Computed values

When tetragonal WRu₂Ni (space group P4/mmm, tetragonal) is calculated with r²SCAN+rVV10, the cell volume per atom is 13 Å^3/atom.